Computed values

| Crystal | Space group | Theory | Remark | ΔEf [eV per atom] |
|---|---|---|---|---|
| Ti2In3 | P4/m | LDA | - | -0.21 |
| Pt6SnTi | P4/mmm | r²SCAN+rVV10 | doubtful: it includes the strain energy of another functional's geometry | -0.69 |